6-cation-layer rutile (P42/mnm) TiO₂(101) slab in vacuum, 2×1 cell, with 2 × (O replaced by 2 F) on each face per 50 Å² cell
functional: one-shot HSE06 on r2SCAN+rVV10 orbitals and geometries
remark: not checked against measurements; one-shot gaps come out too wide in this compound; the k-mesh can miss a band edge
E_vac − E_CBM(bulk) averaged over both faces: 5.06 eV

a free-standing (101) film of 5 cation layers cut from tetragonal (P42/nmc) Hf0.5Zr0.5O2, indexed on a 3.6 × 3.6 × 5.2 Å cell, Hf and Zr in alternate planes, with 3 NH3 taken up on each face per 45 Å² cell
functional: one-shot HSE06 on r2SCAN+rVV10 orbitals and geometries
remark: not checked against measurements; it may have no barrier to the lower form; some molecules are loosely bound and turn easily; sensitive to the arrangement of H; only metastable; the k-mesh can miss a band edge
bulk-referenced EA on the higher-vacuum-level side of the slab: 0.67 eV
E_vac − E_CBM(bulk) at the face with the lower vacuum level: 0.31 eV

a free-standing (100) film of 2 cation layers cut from polar orthorhombic (Pca21) HfO2, polar axis c, with 2 H2O taken up on each face per 25 Å² cell
functional: one-shot HSE06 on r2SCAN+rVV10 orbitals and geometries
remark: not checked against measurements; sensitive to the arrangement of H; the k-mesh can miss a band edge
E_vac − E_CBM(bulk) averaged over both faces: 0.61 eV

unsupported (001) nanosheet comprising 6 cationic layers of m-ZrO₂ (P21/c), 1 O_ads (peroxide)/27 Å² on each face
functional: HSE06 on r2SCAN+rVV10 geometries
remark: not checked against measurements; the k-mesh can miss a band edge
E_vac − E_CBM(bulk) averaged over both faces: 3.06 eV